Calculated properties

| crystal | symmetry | system | functional | remark | result |
|---|---|---|---|---|---|
| CuGaSn | F-43m | constrained to the NiGaSn lattice | N12 | - | near-Fermi-level density of states (DOS, window half-width ≈ 0.2 eV) 0.324 states/eV per atom; average Fermi velocity 11.69 10⁵ m/s |
| Mg3Mn2HgS6 | P3m1 | - | vdW-DF | not the ground state | calculated band gap 0.79 eV |
| Ni3In2Bi | P-6m2 | - | BEEF-vdW | - | wavenumber of the lowest-lying optical phonon at the Brillouin zone centre (negative if imaginary) 75.72 cm^-1 |
| FePd2Cu | P4/mmm | -0.75% uniaxial strain parallel to [001] | PBEsol+SOC | - | net magnetic moment μ 0.89 μ_B/atom |
| Ti3CuRh2 | P4/mmm | - | HSE06 | without LO-TO splitting | ω_max(Γ) 265 cm^-1 |
| HgZn3O4 | P-4m2 | - | vdW-DF2 | - | volume 14.5 A^3/atom |
| vacancy-ordered double perovskite Cs2HfI6 | - | - | HSE06 | without LO-TO splitting | ω_max(Γ) 151 cm^-1 |
| Ta2V3Nb | R-3m | - | LDA | - | near-Fermi-level density of states (DOS, window half-width ≈ 0.2 eV) 1.154 states/eV per atom |
| BaPdAlIn | R3m | - | PET-MAD-S 1.6 (machine-learned potential) | - | elastic modulus C44 20.14 GPa; VRH Poisson's ratio 0.316; isotropic aggregate VP 3.693 km s⁻¹; transverse wave speed cT in a polycrystalline solid 1.917 km s⁻¹; ΘD (elastic) 212.8 K |
| MoTaSe4 | P-6m2 | constrained to the MoVSe4 lattice | PBEsol+SOC | - | near-Fermi-level density of states (DOS, window half-width ≈ 0.2 eV) 0.398 states/eV per atom |
| WMoSiGe3 | Cm | -0.5% uniaxial strain parallel to [100] | BEEF-vdW | - | near-Fermi-level density of states (DOS, window half-width ≈ 0.2 eV) 0.177 states/eV per atom |
| Ti2IrCu5 | C222 | - | r2SCAN | - | volume 13.0 A^3/atom |